formula & case & theory & remark & result \\
\hline
bare NiAl(110) & surface Al atom (bonded to 6 Ni and 3 Al, and to N of the adsorbate; 0.2 Å above the adsorbate-free surface's top heavy atom) beside intact adsorbed SiH3(NMe2), coverage 1.08 per nm² & RPBE ΔSCF on r2SCAN+rVV10 geometries & its lab check passed, but had no case like this & core-level Al 2p3/2 binding-energy shift (relative to the substrate's own line) 0.41 eV \\
clean RuAl(110) & surface Al atom (bonded to 6 Ru, and to 2 O of the adsorbate; 0.2 Å above the adsorbate-free surface's top heavy atom) beside reacted O2 (split into 2 × O (on Al and Ru)), surface concentration Γ = 1.00 nm⁻² & PBEsol ΔSCF on r2SCAN+rVV10 geometries & its lab check passed, but had no case like this; other products may be lower & core-level Al 2p3/2 binding-energy shift (relative to the substrate's own line) 0.77 eV \\
OH-terminated α-cristobalite SiO$_{2}$(101) bearing 4.9 single Si–OH groups per square nanometer & Al atom (bonded to 3 C, and to O of the surface) of intact adsorbed Al(iBu)3, surface concentration Γ = 0.61 nm⁻² & r2SCAN ΔSCF on r2SCAN+rVV10 geometries & not checked against measurements & core-level Al 2p3/2 binding-energy shift (relative to Al bonded to 3 C in gaseous Al(iBu)3) -1.03 eV; initial-state part of the Al 2p3/2 shift (relative to Al bonded to 3 C in gaseous Al(iBu)3) -0.37 eV; final-state (screening) part of the Al 2p3/2 shift (relative to Al bonded to 3 C in gaseous Al(iBu)3) -0.66 eV \\
gaseous dichloro(methyl)aluminium (AlMeCl2) & Al atom (bonded to C and 2 Cl), single molecule in vacuum & HSE06 ΔSCF on r2SCAN+rVV10 geometries & its lab check passed, but lacked some of these elements & core-level Al 2p3/2 binding-energy shift (relative to Al bonded to 3 Cl in gaseous AlCl3) -1.10 eV \\
bare AlN(10-10) & surface Al atom (bonded to 3 N, and to N of the adsorbate; level with the adsorbate-free surface's top heavy atom; one of 2 alike) beside reacted SiMe2(NMe2)2 (split into C4H12NSi (on Al and N) and C2H6N (on Al)), coverage 1.08 per nm² & PBEsol ΔSCF on r2SCAN+rVV10 geometries & its lab check passed, but had no case like this; other products may be lower & core-level Al 2p3/2 binding-energy shift (relative to the substrate's own line) 0.09 eV \\
bare α-Al2O3(0001) & surface Al atom (bonded to 3 O, and to N of the adsorbate; 0.3 Å above the adsorbate-free surface's top heavy atom) beside the adsorbed product of the step SiMe2(NMe2)2 → SiMe2(NMe2)* + NMe2*, coverage 0.73 per nm² & r2SCAN ΔSCF on r2SCAN+rVV10 geometries & its lab check passed, but had no case like this; the product may have lower forms & core-level Al 2p3/2 binding-energy shift (relative to the substrate's own line) -0.49 eV; initial-state part of the Al 2p3/2 shift (relative to the substrate's own line) -0.73 eV; final-state (screening) part of the Al 2p3/2 shift (relative to the substrate's own line) 0.24 eV \\
Ru(0001)-(2×2) with 0.25 ML of O in hcp sites & Al atom (in C3H9AlN; bonded to N, and to O and 2 Ru of the surface) of reacted AlH3(NMe3) (split into C3H11AlN (on O and Ru) and H (on Ru)), surface concentration Γ = 0.99 nm⁻² & PBEsol ΔSCF on r2SCAN+rVV10 geometries & not checked against measurements; other products may be lower & core-level Al 2p3/2 binding-energy shift (relative to Al bonded to 3 H and N in gaseous AlH3(NMe3), after adding the adsorbate-free surface's work function) -0.26 eV \\
clean CoSi$_{2}$(111) surface with Si–Co–Si trilayer termination & Al atom (bonded to 2 C and Cl, and to Co of the surface) of intact adsorbed AlMe2Cl, surface concentration Γ = 0.91 nm⁻² & r2SCAN ΔSCF on r2SCAN+rVV10 geometries & not checked against measurements; at best metastable, as a reacted form is lower & core-level Al 2p3/2 binding-energy shift (relative to Al bonded to 2 C and Cl in gaseous AlMe2Cl, after adding the adsorbate-free surface's work function) -2.69 eV; initial-state part of the Al 2p3/2 shift (relative to Al bonded to 2 C and Cl in gaseous AlMe2Cl, after adding the adsorbate-free surface's work function) 0.05 eV; final-state (screening) part of the Al 2p3/2 shift (relative to Al bonded to 2 C and Cl in gaseous AlMe2Cl, after adding the adsorbate-free surface's work function) -2.74 eV \\